Computed values

With r2SCAN+SOC, we obtain for WTa₂CN₂ (space group No. 6) a formation energy of -0.75 eV per atom.
With rVV10, we obtain for CdAuLaSb₂ (space group No. 156) a formation energy of -0.57 eV per atom.
Calculations on Ir4As4Te3Se (space group R3) with vdW-DF2 yield a formation energy of -0.30 eV per atom.
Calculations on Hg₂Cd₃ZnSe₄Te₂ (space group No. 8) with SG4 (remark: doubtful: it includes the strain energy of another functional's geometry) yield a formation energy of -0.35 eV per atom.
Calculations on Zn₃Ni₂IrZr₃ (space group No. 189) with r2SCAN+rVV10 yield a formation energy of -0.49 eV per atom.
Calculations on Ga₂NP (space group No. 26) with DFT (r2SCAN) yield a formation energy of -0.41 eV per atom.
Calculations on LuZnAl (space group Imma) with DFT (LDA) yield a formation energy of -0.44 eV per atom.
With vdW-DF, we obtain for InTiSeS (space group No. 160) (remark: doubtful: it includes the strain energy of another functional's geometry) a formation energy of -1.04 eV per atom.
With PET-MAD-S 1.6 (machine-learned potential), we obtain for Ga3In2As4Sb (space group Cm) a formation energy of -0.36 eV per atom.
With DFT (LDA), we obtain for RuKCs₂H₆ (space group No. 225) a formation energy of -0.26 eV per atom.
With r2SCAN+rVV10, we obtain for Sn₃GaAu₄Mg₄ (space group No. 215) (remark: doubtful: it includes the strain energy of another functional's geometry) a formation energy of -0.46 eV per atom.
With PET-OMAD-S (machine-learned potential), we obtain for In6P5As (space group P-4m2) a formation energy of -0.20 eV per atom.
With SevenNet-l3i5 (machine-learned potential), we obtain for Ca₃SeSiC₂ (space group No. 65) a formation energy of -0.22 eV per atom.
With hybrid DFT (HSE06), we obtain for In₄GeP₂S (space group No. 121) a formation energy of -0.31 eV per atom.
With DFT (PBEsol), we obtain for InB₄P₄Sb (space group No. 44) a formation energy of 0.01 eV per atom.
Calculations on Mg₃HgS₂Te₂ (space group No. 8) with hybrid DFT (HSE06) yield a formation energy of -1.03 eV per atom.